Calculated properties

According to HSEsol, CsH2KPd in I4mm, no. 107 has a calculated minimum direct band gap of 1.942 eV.
At the hybrid DFT (HSE06) level, the (010) surface plane of CdCu2GeSSe3 in Cm, no. 8 (4.0 Å thick layer) shows a calculated minimum direct band gap of 2.760 eV.